Computed values

r²SCAN predicts that the Mössbauer hyperfine parameters of 197Au in orthorhombic Ca2AuSn3 [Fmmm, No. 69] has a quadrupole splitting (Au) of 2.25 mm/s, a field gradient Vzz (Au) of 21.2 ×10²¹ V/m² and a field gradient's asymmetry (Au) of 0.06.
r²SCAN gives the 197Au Mössbauer spectrum of Zr2RuAu [P4/mmm] a quadrupole splitting (Au) of -0.22 mm/s, a field gradient Vzz (Au) of -2.05 ×10²¹ V/m² and a field gradient's asymmetry (Au) of 0.00.
r²SCAN predicts that the 193Ir Mössbauer spectrum of YIrCu [Imma] has a quadrupole splitting (Ir) of -5.24 mm/s, a field gradient Vzz (Ir) of -32.6 ×10²¹ V/m² and a field gradient's asymmetry (Ir) of 0.50.
r²SCAN gives the 197Au Mössbauer spectrum of AuZnAl [Fddd] a quadrupole splitting (Au) of 1.02 mm/s, a field gradient Vzz (Au) of 9.12 ×10²¹ V/m² and a field gradient's asymmetry (Au) of 0.60.